Simulation summary

- SiO2 (P-1, No. 2), neutral O_i, 36-atom supercell: HSE06@PBE computed widest gap near the Fermi level 6.922 eV, computed gap between filled and empty levels 6.922 eV [measured: undoped SiO2 (hexagonal, P3121): band gap = 8.9 eV (direct)]
- Mo2SSe2Te (P3m1, No. 156), I_S, 1 in every 4 substituted: HSE computed widest gap near the Fermi level 0.559 eV, computed gap between filled and empty levels 0.000 eV, largest spin moment on one atom 0.307 μB
- SiGe (R-3m, No. 166), C_Ge, 1 in every 14 substituted: HSE06@PBE computed widest gap near the Fermi level 1.046 eV, computed gap between filled and empty levels 1.046 eV [measured: Si0.5Ge0.5 (alloy, amorphous): optical gap = 1.43 eV (film, hydrogenated a-Si,Ge:H, about 50 at.% Ge, magnetron sputtered, Tauc plot)]
- CdInAlO4 (R3m, No. 160), Ag_Cd, 1 in every 4 substituted: WC computed widest gap near the Fermi level 0.403 eV, computed gap between filled and empty levels 0.000 eV
- Mg4SeTe3 (P-4m2, No. 115): PBEsol+D3(BJ) computed widest gap near the Fermi level 2.447 eV, computed gap between filled and empty levels 2.447 eV
- MgCdGa4O8 (F-43m, No. 216), neutral V_O (next to 1 Cd and 3 Ga), 28-atom supercell: GGA-PBEsol computed widest gap near the Fermi level 1.030 eV, computed gap between filled and empty levels 1.030 eV
- MgZn2S3 (P3m1, No. 156): GGA-PBEsol computed widest gap near the Fermi level 2.257 eV, computed gap between filled and empty levels 2.257 eV
- zinc-blende CdTe (F-43m): PBE+rVV10L computed widest gap near the Fermi level 0.561 eV, computed gap between filled and empty levels 0.561 eV [measured: band gap = 1.5 eV (zinc blende)]